Simulation summary

BaSrTl2I6 (space group R3), +4.5% uniaxial strain along [0001] by mBEEF → calculated band gap 3.98 eV
Ce2PdIn8 (space group P4/mmm), +3% uniaxial strain along [100] by DFT (PBEsol) → net magnetic moment 0.11 μB per atom
Zn3Hg2STe4 (space group R3m) by r2SCAN meta-GGA → shear modulus (Hill average) 18.04 GPa, Young's modulus (Hill average) 48.02 GPa, elastic constant C11 71.23 GPa, elastic constant C12 34.76 GPa, elastic constant C13 31.23 GPa, elastic constant C33 90.57 GPa
Ag5PdSn2 (space group R3m) by r2SCAN meta-GGA → density of states within about 0.2 eV of the Fermi level 0.278 states/eV per atom
NiPt5Cu4 (space group P4/mmm, no. 123) by DFT (PBEsol) → transverse speed of sound in a polycrystal 2.170 km/s, elastic Debye temperature 307.6 K
Sc4Pt2AuNi (space group R-3m, no. 166), at 8 GPa by DFT (PBEsol) → density of states within about 0.2 eV of the Fermi level 0.648 states/eV per atom
Pb2MnWO6 (space group Fm-3m) by BLYP (remark: doubtful: it includes the strain energy of another functional's geometry) → formation energy -1.72 eV per atom
Ga2Al4N5P (space group P3m1, no. 156) by r2SCAN meta-GGA → density of states within about 0.4 eV of the Fermi level 0.042 states/eV per atom